Simulation summary

| compound | symmetry | functional | sunlight absorbed by an opaque piece [%] | daylight through a 10 nm film [%] | width of hyperbolic range [eV] | mean interband ε2 from 800 to 2500 nm |
|---|---|---|---|---|---|---|
| Bi1 La1 Pd1 | P6_3/mmc | r²SCAN+rVV10 | 50 | 28 | 0.00 | 15 |
| C1 Ga1 Ti2 V1 | P4/mmm | r²SCAN | 48 | 21 | 0.00 | 28 |
| Bi4 Ca3 Cu2 Zn2 | P-3m1 | r²SCAN+rVV10 | 53 | 16 | 0.00 | 3.2 |
| C3 O1 S2 Y6 | C2/m | r²SCAN | 68 | 49 | 0.00 | 7.4 |
| Ca1 Sb3 | P-1 | r²SCAN+rVV10 | 47 | 15 | 0.00 | 12 |
| mercury selenide | Pmmn | r²SCAN+rVV10 | 65 | 39 | 0.00 | 3.1 |
| silver tellurate | Fddd | r²SCAN | 82 | 72 | 0.00 | 1.5 |
| Bi1 Rh1 Sb1 | P2_1/c | r²SCAN | 45 | 15 | 0.00 | 29 |